Relaxed structures from a DFT study of Au on Ga's site at the Ga core of the Lomer edge dislocation in GaAs (F-43m)

They can include metastable forms and reference structures, such as a clean host or a free molecule. Learned potentials proposed many of the starting structures, and made any amorphous part.

The defect in the dipole's cell (As280AuGa279, net moment 2 μB), relaxed in r2SCAN with forces of up to 0.23 eV/Å left:
560
Lattice="19.9079 -20.1493 -2.0116 19.9108 20.1493 1.9971 0 0 16.0337" pbc="T T T"
Ga 19.93 -18.012 -0.007
As 22.022 -16.578 -0.008
As 18.06 -16.512 -0.007
Ga 20.439 -12.254 -0.008
Ga 24.438 -12.309 -0.009
Ga 16.542 -12.137 -0.006
Ga 12.63 -11.972 -0.005
As 26.517 -10.907 -0.01
As 18.532 -10.754 -0.006
As 22.46 -10.829 -0.009
As 10.615 -10.665 -0.004
As 14.635 -10.671 -0.005
Ga 8.628 -6.664 -0.002
Ga 12.598 -6.661 -0.005
Ga 16.497 -6.557 -0.006
Ga 20.371 -6.479 -0.008
Ga 24.38 -6.478 -0.01
Ga 28.468 -6.39 -0.011
Ga 32.579 -6.387 -0.012
As 10.61 -5.349 0
As 6.725 -5.21 -0.002
As 14.503 -5.212 -0.005
As 18.359 -5.037 -0.007
As 22.322 -5.032 -0.008
As 26.358 -4.983 -0.01
As 34.687 -4.981 -0.012
As 30.522 -4.863 -0.011
Ga 9.395 -1.184 0.031
Ga 11.838 -1.205 0.005
Ga 1.515 -0.752 -0.004
Ga 5.534 -0.824 -0.022
Ga 15.685 -0.811 -0.007
Ga 19.699 -0.742 -0.008
Ga 23.733 -0.701 -0.009
Ga 37.308 -0.702 -0.014
Ga 27.82 -0.623 -0.01
Ga 33.224 -0.624 -0.012
As 19.533 -19.409 1.999
Ga 22.253 -15.155 1.993
Ga 18.286 -15.097 1.997
As 24.359 -13.777 1.985
As 20.327 -13.678 1.996
As 16.473 -13.515 1.999
Ga 18.529 -9.359 1.997
Ga 22.458 -9.378 1.993
Ga 26.503 -9.412 1.991
Ga 10.614 -9.322 2
Ga 14.624 -9.323 1.999
As 8.605 -8.007 2.001
As 12.621 -8.003 2
As 16.578 -7.927 1.998
As 20.475 -7.906 1.995
As 24.468 -7.941 1.994
As 28.512 -7.889 1.993
Ga 10.619 -4.013 2.001
Ga 6.828 -3.842 2.001
Ga 14.389 -3.848 1.999
Ga 18.164 -3.622 1.997
Ga 22.134 -3.599 1.996
Ga 26.222 -3.526 1.994
Ga 34.822 -3.525 1.992
Ga 30.522 -3.368 1.993
As 8.786 -2.5 2
As 12.439 -2.497 2
As 5.1 -2.202 2.002
As 16.117 -2.206 1.997
As 20.055 -2.148 1.997
As 24.063 -2.121 1.996
As 36.979 -2.122 1.991
As 28.223 -2.027 1.994
As 32.82 -2.027 1.992
Ga 13.096 1.958 1.998
Ga 4.015 2.063 2.003
Au 8.416 2.067 2
Ga 17.209 2.105 1.997
Ga 21.207 2.146 1.996
Ga 25.136 2.206 1.996
Ga 35.912 2.205 1.99
Ga 28.793 2.683 1.994
Ga 32.256 2.682 1.992
As 10.763 3.125 2
As 6.217 3.344 2.003
As 15.047 3.479 1.999
As 19.123 3.588 1.997
As 23.08 3.639 1.996
As 26.773 3.936 1.994
As 34.277 3.936 1.992
As 30.525 4.281 1.993
Ga 8.608 7.686 2.001
Ga 12.65 7.716 2
Ga 16.72 7.866 1.999
Ga 20.71 7.903 1.997
Ga 24.6 8.013 1.995
Ga 28.512 8.177 1.994
As 10.62 9.226 2.001
As 14.64 9.267 1.999
As 18.695 9.338 1.998
As 22.615 9.402 1.996
As 26.506 9.478 1.995
Ga 24.641 13.597 1.994
Ga 16.761 13.678 1.999
Ga 20.769 13.674 1.998
As 18.816 15.12 1.997
As 22.777 15.114 1.997
Ga 19.937 -18.007 4.001
As 22.032 -16.572 4.001
As 18.064 -16.511 4.002
Ga 20.438 -12.254 3.999
Ga 24.44 -12.308 3.99
Ga 16.542 -12.137 4.003
Ga 12.629 -11.972 4.004
As 26.517 -10.905 3.994
As 18.531 -10.753 4.001
As 22.459 -10.829 3.994
As 10.615 -10.665 4.004
As 14.635 -10.67 4.003
Ga 8.628 -6.663 4.004
Ga 12.598 -6.66 4.004
Ga 16.497 -6.557 4.002
Ga 20.371 -6.479 3.999
Ga 24.38 -6.478 3.998
Ga 28.468 -6.39 3.997
Ga 32.579 -6.388 3.997
As 10.61 -5.349 4.002
As 6.725 -5.21 4.003
As 14.504 -5.212 4.002
As 18.36 -5.037 4
As 22.323 -5.033 4
As 26.358 -4.983 3.998
As 34.687 -4.981 3.997
As 30.522 -4.863 3.997
Ga 9.395 -1.181 3.969
Ga 11.837 -1.203 3.994
Ga 1.516 -0.751 4.011
Ga 5.535 -0.821 4.023
Ga 15.685 -0.812 4.002
Ga 19.699 -0.742 4.002
Ga 23.733 -0.701 4
Ga 37.308 -0.702 3.995
Ga 27.82 -0.623 3.998
Ga 33.224 -0.624 3.997
As 7.682 0.541 4.003
As 13.503 0.547 3.993
As 3.64 0.674 4.013
As 17.569 0.697 4.001
As 21.595 0.744 4.001
As 25.627 0.816 4
As 35.417 0.817 3.995
As 29.28 1.344 3.998
As 31.767 1.345 3.997
Ga 10.68 4.624 3.993
Ga 6.422 4.844 3.986
Ga 14.855 4.916 4.005
Ga 18.899 5.01 4.002
Ga 22.859 5.055 4.001
Ga 26.683 5.309 3.999
Ga 34.37 5.309 3.996
Ga 30.527 5.581 3.997
As 8.599 6.169 3.994
As 12.685 6.228 4.014
As 16.814 6.417 4.005
As 20.825 6.481 4.002
As 24.671 6.636 3.999
As 28.518 6.842 3.998
As 32.535 6.843 3.997
Ga 10.619 10.732 4.003
Ga 14.646 10.754 4.004
Ga 18.689 10.782 4.003
Ga 22.614 10.796 4
Ga 26.515 10.824 3.999
As 16.678 12.219 4.004
As 24.565 12.227 3.999
As 12.629 12.265 4.004
As 20.67 12.251 4.001
Ga 22.974 16.53 4
Ga 19.001 16.55 4.002
As 21.076 17.996 4.001
As 19.542 -19.407 6.006
Ga 18.284 -15.094 6.006
Ga 22.251 -15.147 6.004
As 20.323 -13.675 6.005
As 24.343 -13.749 6.002
As 16.471 -13.513 6.008
Ga 18.529 -9.359 6.005
Ga 22.459 -9.378 6
Ga 26.503 -9.411 5.999
Ga 10.615 -9.322 6.008
Ga 14.625 -9.324 6.008
As 8.605 -8.007 6.008
As 12.621 -8.004 6.007
As 16.578 -7.927 6.006
As 20.475 -7.906 6.002
As 24.468 -7.941 6.001
As 28.511 -7.888 6.001
Ga 10.611 -3.997 5.989
Ga 6.839 -3.84 6.001
Ga 14.384 -3.846 6.004
Ga 18.164 -3.624 6.005
Ga 22.134 -3.601 6.004
Ga 26.222 -3.527 6.003
Ga 34.821 -3.525 6.001
Ga 30.521 -3.369 6.002
As 8.779 -2.468 6.002
As 12.437 -2.488 5.999
As 5.092 -2.22 6.019
As 16.117 -2.208 6.004
As 20.055 -2.15 6.005
As 24.062 -2.121 6.004
As 36.979 -2.121 6
As 28.223 -2.027 6.003
As 32.82 -2.027 6.001
Ga 8.168 1.876 6.009
Ga 13.052 1.914 6.003
Ga 4.039 2.087 6.008
Ga 17.187 2.1 6.005
Ga 21.198 2.146 6.005
Ga 25.132 2.206 6.005
Ga 35.915 2.206 5.999
Ga 28.791 2.683 6.002
Ga 32.257 2.683 6.001
As 10.621 3.092 6
As 6.233 3.447 6.015
As 15.001 3.467 6.006
As 19.106 3.586 6.006
As 23.073 3.639 6.005
As 26.771 3.936 6.003
As 34.278 3.936 6.001
As 30.524 4.28 6.002
Ga 8.605 7.688 5.996
Ga 12.65 7.722 6.012
Ga 16.719 7.868 6.009
Ga 20.709 7.904 6.006
Ga 24.6 8.013 6.004
Ga 28.512 8.177 6.002
As 10.618 9.227 6.006
As 14.641 9.27 6.012
As 18.694 9.339 6.008
As 22.615 9.402 6.004
As 26.506 9.478 6.003
Ga 24.642 13.597 6.003
Ga 16.761 13.678 6.008
Ga 20.769 13.674 6.005
As 18.816 15.12 6.006
As 22.778 15.114 6.003
Ga 19.94 -18.006 8.01
As 22.035 -16.569 8.009
As 18.066 -16.511 8.01
Ga 20.435 -12.252 8.009
Ga 24.431 -12.293 8.008
Ga 16.539 -12.134 8.013
Ga 12.628 -11.971 8.013
As 26.513 -10.898 8.007
As 18.529 -10.752 8.011
As 22.453 -10.821 8.007
As 10.614 -10.663 8.014
As 14.632 -10.667 8.014
Ga 8.632 -6.661 8.01
Ga 12.593 -6.653 8.006
Ga 16.497 -6.556 8.009
Ga 20.372 -6.482 8.009
Ga 24.381 -6.48 8.007
Ga 28.467 -6.391 8.007
Ga 32.577 -6.388 8.006
As 10.606 -5.336 8.001
As 6.728 -5.208 8.008
As 14.503 -5.211 8.008
As 18.361 -5.039 8.009
As 22.323 -5.034 8.009
As 26.358 -4.984 8.007
As 34.686 -4.981 8.005
As 30.521 -4.863 8.006
Ga 9.402 -1.215 8.017
Ga 11.837 -1.224 8.012
Ga 5.536 -0.827 8.018
Ga 15.685 -0.818 8.01
Ga 1.527 -0.746 8.016
Ga 19.698 -0.743 8.01
Ga 23.731 -0.701 8.008
Ga 37.313 -0.701 8.003
Ga 27.82 -0.624 8.007
Ga 33.225 -0.623 8.005
As 7.731 0.524 8.031
As 13.492 0.535 8.009
As 3.662 0.691 8.017
As 17.563 0.697 8.009
As 21.592 0.744 8.009
As 25.625 0.816 8.009
As 35.421 0.817 8.003
As 29.28 1.344 8.006
As 31.767 1.345 8.005
Ga 10.622 4.618 8.004
Ga 6.401 4.901 8.012
Ga 14.836 4.909 8.01
Ga 18.89 5.01 8.01
Ga 22.855 5.056 8.009
Ga 26.681 5.309 8.007
Ga 34.369 5.31 8.005
Ga 30.525 5.581 8.006
As 8.584 6.198 8.011
As 12.655 6.208 8.01
As 16.8 6.411 8.011
As 20.819 6.48 8.01
As 24.668 6.635 8.008
As 28.517 6.843 8.007
As 32.533 6.843 8.006
Ga 10.615 10.732 8.011
Ga 14.645 10.754 8.015
Ga 18.688 10.783 8.012
Ga 22.613 10.795 8.008
Ga 26.515 10.824 8.007
As 16.678 12.22 8.014
As 24.565 12.225 8.006
As 12.627 12.264 8.013
As 20.669 12.251 8.009
Ga 18.999 16.55 8.012
Ga 22.962 16.518 8.013
As 21.075 17.995 8.012
As 19.542 -19.407 10.013
Ga 18.285 -15.095 10.014
Ga 22.251 -15.147 10.014
As 20.323 -13.675 10.013
As 24.343 -13.749 10.012
As 16.471 -13.514 10.015
Ga 18.527 -9.358 10.015
Ga 22.458 -9.379 10.015
Ga 26.502 -9.412 10.015
Ga 10.614 -9.319 10.017
Ga 14.618 -9.316 10.016
As 8.607 -8 10.018
As 12.615 -7.991 10.017
As 16.576 -7.925 10.015
As 20.474 -7.906 10.015
As 24.467 -7.941 10.014
As 28.511 -7.889 10.012
Ga 10.618 -4.019 10.017
Ga 6.84 -3.853 10.017
Ga 14.39 -3.853 10.015
Ga 18.166 -3.625 10.013
Ga 22.135 -3.601 10.013
Ga 26.222 -3.527 10.011
Ga 34.822 -3.525 10.009
Ga 30.522 -3.369 10.01
As 8.791 -2.506 10.015
As 12.441 -2.504 10.016
As 5.104 -2.219 10.018
As 16.118 -2.21 10.014
As 20.055 -2.15 10.014
As 24.062 -2.121 10.012
As 36.982 -2.121 10.007
As 28.223 -2.027 10.011
As 32.821 -2.027 10.009
Ga 8.181 1.916 10.017
Ga 13.056 1.911 10.015
Ga 4.045 2.094 10.02
Ga 17.185 2.1 10.014
Ga 21.196 2.146 10.013
Ga 25.131 2.206 10.013
Ga 35.917 2.206 10.007
Ga 28.791 2.682 10.011
Ga 32.257 2.683 10.009
As 10.619 3.102 10.016
As 6.233 3.463 10.018
As 14.999 3.468 10.015
As 19.103 3.586 10.014
As 23.072 3.638 10.013
As 26.77 3.935 10.011
As 34.278 3.936 10.009
As 30.524 4.28 10.01
Ga 8.602 7.702 10.018
Ga 12.636 7.707 10.017
Ga 16.713 7.864 10.015
Ga 20.706 7.903 10.014
Ga 24.599 8.013 10.012
Ga 28.512 8.177 10.011
As 10.617 9.23 10.017
As 14.631 9.26 10.016
As 18.69 9.336 10.014
As 22.613 9.402 10.013
As 26.505 9.479 10.012
Ga 24.644 13.597 10.008
Ga 16.761 13.679 10.016
Ga 20.766 13.67 10.015
As 18.817 15.12 10.015
As 22.775 15.107 10.015
Ga 19.938 -18.008 12.019
As 22.033 -16.572 12.016
As 18.065 -16.512 12.018
Ga 20.438 -12.254 12.019
Ga 24.44 -12.309 12.025
Ga 16.541 -12.135 12.018
Ga 12.629 -11.971 12.02
As 26.517 -10.906 12.021
As 18.531 -10.753 12.019
As 22.46 -10.829 12.021
As 10.615 -10.663 12.02
As 14.634 -10.668 12.018
Ga 8.632 -6.661 12.026
Ga 12.593 -6.653 12.028
Ga 16.496 -6.557 12.021
Ga 20.371 -6.48 12.018
Ga 24.38 -6.479 12.017
Ga 28.468 -6.391 12.016
Ga 32.578 -6.388 12.014
As 10.605 -5.335 12.033
As 6.728 -5.208 12.026
As 14.503 -5.211 12.023
As 18.359 -5.037 12.019
As 22.322 -5.033 12.017
As 26.358 -4.983 12.016
As 34.687 -4.981 12.013
As 30.522 -4.863 12.014
Ga 9.403 -1.217 12.014
Ga 11.839 -1.224 12.019
Ga 5.536 -0.828 12.019
Ga 15.686 -0.818 12.018
Ga 1.527 -0.747 12.025
Ga 19.698 -0.743 12.018
Ga 23.731 -0.701 12.016
Ga 37.313 -0.701 12.012
Ga 27.82 -0.624 12.015
Ga 33.225 -0.623 12.013
As 7.731 0.522 12.002
As 13.492 0.535 12.021
As 3.663 0.691 12.023
As 17.563 0.697 12.018
As 21.592 0.744 12.017
As 25.625 0.816 12.017
As 35.421 0.817 12.011
As 29.28 1.344 12.015
As 31.767 1.345 12.014
Ga 10.622 4.618 12.029
Ga 6.401 4.902 12.024
Ga 14.837 4.909 12.021
Ga 18.89 5.009 12.018
Ga 22.855 5.055 12.017
Ga 26.681 5.309 12.015
Ga 34.369 5.309 12.013
Ga 30.525 5.58 12.014
As 8.584 6.197 12.024
As 12.655 6.207 12.023
As 16.8 6.411 12.019
As 20.818 6.479 12.018
As 24.668 6.635 12.016
As 28.517 6.842 12.015
As 32.533 6.843 12.013
Ga 10.615 10.731 12.024
Ga 14.645 10.753 12.018
Ga 18.687 10.78 12.018
Ga 22.615 10.797 12.016
Ga 26.517 10.827 12.015
As 16.677 12.219 12.018
As 20.668 12.247 12.017
As 24.568 12.229 12.015
As 12.627 12.264 12.021
Ga 22.968 16.52 12.017
Ga 19.003 16.551 12.019
As 21.082 17.999 12.018
As 19.533 -19.41 14.021
Ga 22.253 -15.155 14.024
Ga 18.285 -15.096 14.022
As 24.36 -13.779 14.031
As 20.327 -13.678 14.022
As 16.473 -13.514 14.023
Ga 18.53 -9.359 14.023
Ga 22.458 -9.378 14.022
Ga 26.503 -9.412 14.022
Ga 10.614 -9.322 14.026
Ga 14.625 -9.324 14.024
As 8.605 -8.007 14.028
As 12.621 -8.005 14.026
As 16.578 -7.928 14.024
As 20.475 -7.906 14.022
As 24.468 -7.941 14.021
As 28.512 -7.889 14.02
Ga 10.613 -3.998 14.046
Ga 6.84 -3.841 14.033
Ga 14.385 -3.847 14.027
Ga 18.164 -3.623 14.022
Ga 22.134 -3.6 14.021
Ga 26.222 -3.526 14.02
Ga 34.821 -3.526 14.017
Ga 30.522 -3.368 14.018
As 8.78 -2.469 14.029
As 12.438 -2.488 14.034
As 5.092 -2.222 14.017
As 16.116 -2.207 14.024
As 20.054 -2.149 14.022
As 24.062 -2.121 14.021
As 36.979 -2.122 14.015
As 28.223 -2.027 14.019
As 32.82 -2.027 14.017
Ga 8.168 1.877 14.024
Ga 13.052 1.914 14.027
Ga 4.04 2.086 14.032
Ga 17.187 2.1 14.023
Ga 21.198 2.146 14.021
Ga 25.132 2.206 14.021
Ga 35.915 2.205 14.016
Ga 28.792 2.682 14.019
Ga 32.257 2.683 14.018
As 10.621 3.092 14.033
As 6.234 3.447 14.019
As 15.002 3.467 14.025
As 19.106 3.585 14.022
As 23.073 3.638 14.021
As 26.771 3.935 14.019
As 34.278 3.936 14.017
As 30.524 4.28 14.018
Ga 8.605 7.686 14.04
Ga 12.65 7.721 14.021
Ga 16.719 7.867 14.022
Ga 20.709 7.904 14.021
Ga 24.601 8.014 14.019
Ga 28.513 8.177 14.018
As 10.618 9.226 14.029
As 14.64 9.269 14.02
As 18.694 9.338 14.022
As 22.616 9.403 14.019
As 26.507 9.479 14.019
Ga 24.643 13.596 14.022
Ga 16.76 13.677 14.023
Ga 20.765 13.669 14.02
As 18.815 15.119 14.021
As 22.774 15.107 14.018
As 7.682 0.537 16.025
As 13.503 0.547 16.037
As 3.64 0.673 16.027
As 17.569 0.697 16.027
As 21.595 0.744 16.025
As 25.627 0.816 16.025
As 35.417 0.817 16.019
As 29.28 1.344 16.023
As 31.767 1.345 16.022
Ga 10.68 4.621 16.041
Ga 14.855 4.915 16.027
Ga 18.899 5.011 16.026
Ga 22.859 5.056 16.025
Ga 26.684 5.31 16.023
Ga 34.37 5.309 16.021
Ga 30.527 5.581 16.022
As 8.6 6.167 16.042
As 12.685 6.227 16.02
As 16.814 6.417 16.025
As 20.825 6.482 16.025
As 24.671 6.636 16.023
As 28.519 6.843 16.023
As 32.534 6.843 16.021
Ga 10.618 10.732 16.032
Ga 14.646 10.753 16.028
Ga 18.689 10.782 16.027
Ga 22.613 10.795 16.024
Ga 26.515 10.823 16.024
As 16.678 12.219 16.028
As 24.565 12.225 16.025
As 12.629 12.265 16.03
As 20.669 12.251 16.027
Ga 18.999 16.549 16.025
Ga 22.961 16.517 16.02
As 21.074 17.995 16.023
Ga 6.423 4.842 16.052
